DFT results

We ran r²SCAN on polar Pca2₁ HfO2 containing Gd on 12.5% of cation sites together with compensating O-site vacancies on 3.12% of O sites ((111) film, +2% epitaxial strain, one Hf28Gd4O62 SQS supercell) (remark: not checked against measurements; the polar phase is strongly distorted) and found that its εr^S (static, mean) is 27.8, its clamped out-of-plane dielectric constant of the film (static) is 27.3, its mean high-frequency relative permittivity is 4.55, its long-axis (a) static dielectric constant, strain-clamped is 21.2, its κ along b (static, fixed strain) is 26.8 and its clamped static relative permittivity along the polar axis c is 35.5. When P42/nmc tetragonal ZrO2, Y on 6.25% of cation sites, compensating O vacancies on 1.56% of O sites (in-plane lattice fixed to the polar phase's (111) plane at +3% biaxial strain, most stable orientation of this phase, one Zr30Y2O63 special quasirandom structure) is calculated with r2SCAN+rVV10 (remark: this method missed its lab check; the tetragonal cell is distorted, and is tetragonal only on average), the εr^S (static, mean) is 44.0, the static permittivity normal to the film at fixed strain, with its fourfold axis at about 55° to the film's normal is 25.9, the smallest principal component of the clamped static dielectric tensor is 20.7, the intermediate principal low-frequency dielectric constant at constant strain, ionic plus electronic is 36.8 and the greatest principal value of the static relative permittivity tensor at zero strain change is 74.4. When a TiO2/HfO2 superlattice (rutile phase, (100) stacking) (3 and 1 cation planes in turn, stress-free, space group P2, the ideal rutile cell's axes, single domain at 0 K and fixed strain) is calculated with LDA (remark: the same calculation in r2SCAN+rVV10 missed its lab check; the cell is polar, so this may be a frozen ferroelectric's response; undoped rutile TiO2 comes out much too soft), the orientationally averaged static dielectric constant is 115, the ε⊥(ω = 0) normal to the layers is 71.1, the a-axis static dielectric constant is 71.1, the static permittivity in the b direction is 82.9 and the zero-frequency relative permittivity for E ∥ c is 192. We ran r²SCAN on Ce-doped m-HfO2 (P21/c), 12.5 cat% Ce (in-plane lattice fixed to the polar phase's (111) plane at +2% biaxial strain, most stable orientation of this phase, one Hf28Ce4O64 special quasirandom structure) (remark: not checked against measurements) and found that its εr^S (static, mean) is 21.1, its out-of-plane static permittivity at fixed strain, long axis about 55° and twofold axis about 55° from the film normal, with the normal inside the obtuse monoclinic angle is 22.0, its mean high-frequency relative permittivity is 4.97, its smallest principal component of the clamped static dielectric tensor is 18.2, its intermediate principal low-frequency dielectric constant at constant strain, ionic plus electronic is 21.9 and its greatest principal value of the static relative permittivity tensor at zero strain change is 23.1. We ran PBEsol on the polar Pca2₁ phase of Hf0.5Zr0.5O2 with 6.25 cat.% Si ((111) film, -2% epitaxial strain, one Hf15Zr15Si2O64 SQS supercell) (remark: not checked against measurements; linear only in small fields) and found that its εr^S (static, mean) is 28.1, its clamped out-of-plane dielectric constant of the film (static) is 30.5, its long-axis (a) static dielectric constant, strain-clamped is 20.1, its κ along b (static, fixed strain) is 29.1 and its clamped static relative permittivity along the polar axis c is 35.2. When anatase TiO2 with 1 Al for Ti and 1 P for Ti in 8 formula units (lowest arrangement found, stress-free, space group P1, the ideal anatase cell's axes a ≤ b, single domain at 0 K and fixed strain) is calculated with r2SCAN+rVV10 with PBEsol's Born charges and ε∞ (remark: this method missed its lab check; the cell is polar, so this may be a frozen ferroelectric's response), the orientationally averaged static dielectric constant is 30.3, the a-axis static dielectric constant is 30.6, the static permittivity in the b direction is 41.5 and the zero-frequency relative permittivity for E ∥ c is 18.8. We ran PBEsol on Pca2₁ Hf0.75Zr0.25O2 (stress-free, Hf24Zr8O64 SQS supercell, one configuration) and found that its εr^S (static, mean) is 23.2, its long-axis (a) static dielectric constant, strain-clamped is 20.6, its κ along b (static, fixed strain) is 25.7 and its clamped static relative permittivity along the polar axis c is 23.4. We ran r2SCAN+rVV10 on HfO2, tetragonal, S.G. P42/nmc, cation sites 12.5% Lu and 12.5% Ta (stress-free, Hf24Lu4Ta4O64 SQS supercell, one configuration) (remark: this method missed its lab check; the tetragonal cell is distorted, and is tetragonal only on average) and found that its εr^S (static, mean) is 40.5, its smallest principal component of the clamped static dielectric tensor is 22.3, its intermediate principal low-frequency dielectric constant at constant strain, ionic plus electronic is 46.1 and its greatest principal value of the static relative permittivity tensor at zero strain change is 53.2. We ran LDA on La-substituted ZrO2 in the monoclinic P21/c structure (12.5% of cation sites, filled layer by layer in adjacent planes normal to the polar phase's c axis) with charge-balancing vacancies on 3.12% of the O sublattice (supercell of Zr28La4O62, σij = 0 for all components) and found that its εr^S (static, mean) is 21.8, its smallest principal component of the clamped static dielectric tensor is 18.2, its intermediate principal low-frequency dielectric constant at constant strain, ionic plus electronic is 22.3 and its greatest principal value of the static relative permittivity tensor at zero strain change is 24.8. We ran r²SCAN on Sc-doped m-Hf0.5Zr0.5O2 (P21/c), 12.5 cat% Sc, with 3.12% compensating O vacancies (in-plane lattice fixed to the polar phase's (111) plane at +2% biaxial strain, most stable orientation of this phase, one Hf14Zr14Sc4O62 special quasirandom structure) (remark: not checked against measurements) and found that its εr^S (static, mean) is 19.6, its out-of-plane static permittivity at fixed strain, long axis about 55° and twofold axis about 55° from the film normal, with the normal inside the obtuse monoclinic angle is 20.6, its mean high-frequency relative permittivity is 4.74, its smallest principal component of the clamped static dielectric tensor is 16.8, its intermediate principal low-frequency dielectric constant at constant strain, ionic plus electronic is 20.8 and its greatest principal value of the static relative permittivity tensor at zero strain change is 21.1. When the Ba2TiO4 member of the Ruddlesden-Popper homologous series (single-domain I4/mmm phase at 0 K, (001) thin film with 0% in-plane biaxial strain, axes as in the undistorted RP cell, a ≤ b, strain held fixed) is calculated with LDA (remark: the same calculation in r2SCAN+rVV10 missed its lab check; functionals disagree on whether it's polar), the orientationally averaged static dielectric constant is 228, the static relative permittivity along the film normal is 19.8, the a-axis static dielectric constant is 333, the static permittivity in the b direction is 333 and the zero-frequency relative permittivity for E ∥ c is 19.8. We ran HSE06 on HfO2, tetragonal, S.G. P42/nmc, cation sites 12.5% Lu and 12.5% Nb (stress-free, Hf24Lu4Nb4O64 SQS supercell, one configuration) (remark: the same calculation in r2SCAN+rVV10 missed its lab check; the tetragonal cell is distorted, and is tetragonal only on average) and found that its εr^S (static, mean) is 37.0, its smallest principal component of the clamped static dielectric tensor is 21.5, its intermediate principal low-frequency dielectric constant at constant strain, ionic plus electronic is 41.3 and its greatest principal value of the static relative permittivity tensor at zero strain change is 48.2.